Computed values

bare Mo(110), reaction MoO2Cl2 → MoO2Cl* + Cl* at a full inhibitor layer of ethanethiol (bound by EtSH → C2H5S* + ½ H2; 5.9 per nm²), 1.54 nm² cell
functional: optB88-vdW//r2SCAN+rVV10
remark: not checked against measurements
reaction energy from the separated reactants to the adsorbed products: -1.98 eV

amorphous SiO2 with 4.1 OH per nm², reaction [CH3O3S]* + Ru(EtCp)2 → EtCp* + [CH3O3S]Ru(EtCp) (Ru(EtCp)2 = bis(ethylcyclopentadienyl)ruthenium) at a full inhibitor layer of methanesulfonic acid (bound by MeSO3H + OH* → CH3SO3* + H2O; 3.4 per nm²), 1.45 nm² cell
functional: r2SCAN+rVV10
remark: not checked against measurements; one patch of a glass that a learned potential made; the slab has a lower form
reaction energy from the separated reactants to the adsorbed products: 1.99 eV
ΔE, separated reactants → separated products: 2.81 eV

CF3C(O)2CHC(CF3)O* → CHC(CF3)O* + CF3C(O)O* on Ru(0001)
functional: rev-vdW-DF2
remark: not checked against measurements
ΔE of reaction with adsorbates at infinite separation: -0.71 eV

bond scission of adsorbed CH3CH2CH2CH2 that gives CH3CH2CH2CH* and H* on iridium (211)
functional: optB88-vdW//rev-vdW-DF2
remark: not checked against measurements
ΔE of reaction with adsorbates at infinite separation: -0.53 eV

bare W(110), reaction Hf(OtBu)4 → C16H35HfO4* + H* (by C-H scission; Hf(OtBu)4 = tetrakis(tert-butoxo)hafnium) at a full inhibitor layer of ethanol (bound by EtOH → C2H5O* + ½ H2; 6.7 per nm²), less one molecule per cell,, 1.48 nm² cell
functional: optB88-vdW//r2SCAN+rVV10
remark: not checked against measurements; the inhibitors move aside, over an unknown barrier; the reference layer relaxed to a lower form
reaction energy from the separated reactants to the adsorbed products: 0.30 eV